crystal & space group & case & functional & remark & result & measured \\
\hline
SnGe & P4/nmm & B substituting for Ge, 1 in 16 & r²SCAN & - & density of states within about 0.4 eV of the Fermi level 0.486 states/eV per atom & - \\
Mg2CdZnO4 & Pmm2 & neutral O vacancy (site 2 of 4), 32-atom cell, from the pure elements & LDA & doubtful: it includes the strain energy of another functional's geometry & formation energy 5.99 eV & - \\
trigonal Pb$_2$SSe & P3m1 & - & LDA & doubtful: it includes the strain energy of another functional's geometry & formation energy -0.52 eV per atom & - \\
Mn4CoIr3Si4 & Pm & - & LDA & - & density of states within about 0.4 eV of the Fermi level 0.759 states/eV per atom; spin polarisation near the Fermi level -16.67 %; largest spin moment on one atom 2.843 μB; energy of mixing from MnCoSi and MnIrSi in the Pnma structure 13.17 meV/atom & - \\
TiTaAl6 & P4/mmm & neutral Ti vacancy, 32-atom cell, from the pure elements & PET-MAD-S 1.6 (machine-learned potential) & - & formation energy 3.14 eV & - \\
(001) monoclinic Ni$_2$GeSi surface & P2$_1$ & d$_{slab}$ = 9.2 Å & LDA & - & density of states within about 0.2 eV of the Fermi level 0.316 states/eV per atom & - \\
(11-20) hexagonal NbVN$_2$ surface & P-6m2 & d$_{slab}$ = 7.1 Å & PET-OMat-S (machine-learned potential) & - & surface energy 2.57 J/m² & - \\
(100) orthorhombic RuWO$_4$ surface & Cmmm & d$_{slab}$ = 6.8 Å & PW91 & - & work function 5.75 eV & - \\
trigonal Sn$_2$ZnPt & P-3m1 & Fe substitutional on Pt ($\mathrm{Fe_{Pt}}$), 1 out of 9 & GGA-PBE & - & density of states within about 0.4 eV of the Fermi level 0.483 states/eV per atom; spin polarisation near the Fermi level -11.26 % & - \\
tetragonal WGe$_2$ (tungsten digermanide) & I4/mmm & Ta substitutional on W ($\mathrm{Ta_{W}}$), 20% Ta doping & GGA-PBE & - & density of states within about 0.4 eV of the Fermi level 0.324 states/eV per atom & - \\
CaMn2PAs & P3m1 & (11-20) surface, 3.7 Å film & LDA & - & magnetic moment 1.20 μB per atom & - \\
rhombohedral Sb$_2$Se$_2$Te & R3m & two-dimensional (2D) nanosheet, 3-layer-thick film & rev-vdW-DF2 & doubtful & ionization energy 5.67 eV & - \\
monoclinic ZrSiN$_2$O & Cc & - & LDA & - & calculated band gap 3.24 eV & - \\
trigonal W$_2$CO & P3m1 & - & GGA-PBEsol & - & volume 12.0 Å³ per atom & - \\
(100) tetragonal AlCu$_2$N$_2$I surface & I-4m2 & d$_{slab}$ = 7.6 Å & PET-OMAD-S (machine-learned potential) & - & surface energy 0.37 J/m² & - \\
monoclinic HfZrO$_4$ (hafnium zirconate) & Pc & (010) face, d$_{slab}$ = 5.0 Å & r²SCAN & - & mean distance to the nearest neighbour 2.001 Å; distance between the film's outermost nuclei 4.194 Å; shortest distance between two atoms 1.951 Å & - \\
monoclinic Pb$_8$SSe$_3$Te$_4$ & C2/m & neutral S-on-Se antisite defect ($\mathrm{S_{Se}}$) (site 1 of 2), 32-atom host supercell & GGA-PBEsol & - & calculated widest gap near the Fermi level 0.426 eV; calculated gap between filled and empty levels 0.426 eV & - \\
(001) α-cristobalite silicon dioxide surface & - & d$_{slab}$ = 8.9 Å & GGA-PBE & - & ionization energy 8.15 eV & SiO2 (amorphous): ionisation energy = 9.4 eV \\
cubic YLi$_2$ & Fd-3m & neutral O interstitial ($\mathrm{O_{i}}$), 24-atom host supercell & LDA & doubtful: the average over energy may be far from the value at the Fermi level itself, and can even change the other way & density of states within about 0.4 eV of the Fermi level 0.871 states/eV per atom & - \\
tetragonal ZrNbO$_4$ & P-4m2 & In substitutional on Nb ($\mathrm{In_{Nb}}$), biaxial ε$_∥$ = -2.4% on (001), doping level 1/4 & r²SCAN & doubtful & density of states within about 0.4 eV of the Fermi level 0.293 states/eV per atom & - \\
orthorhombic Ni$_2$CoFeB$_2$ & Fmm2 & - & MACE-MPA-0 (machine-learned potential) & - & volume 8.8 Å³ per atom & - \\
orthorhombic Ge$_3$SiO$_8$ & Cmmm & Al substitutional on Ge ($\mathrm{Al_{Ge}}$) (site 1 of 2), 1 out of 6 & optB88-vdW & - & calculated gap between filled and empty levels 0.000 eV & - \\
(110) zinc-blende indium(III) phosphide surface & - & d$_{slab}$ = 12.6 Å & PBE0@PBE & - & electron affinity 3.67 eV & electron affinity = 4.38 eV (single crystal, (110) face, photoelectric threshold minus gap) \\
monoclinic BeGeAsP & Pm & - & GGA-PBE & - & lattice constant a 6.539 Å; lattice constant b 3.782 Å; lattice constant c 6.557 Å & - \\